r2SCAN predicts that BiSbSe3 [R3m] has a lattice parameter a of 4.095 Å, a c of 28.04 Å, a density of 6.945 g/cm³, a mean distance to the closest neighbouring atom of 2.837 Å, a minimum first-shell coordination distance d_min of Se of 2.807 Å and a maximum first-shell bond length around selenium of 3.284 Å.

PET-MAD-S 1.6 (machine-learned potential) gives Pd4Sn3Si [R3] (remark: without LO-TO splitting) an ω_max(Γ) of 323 cm^-1.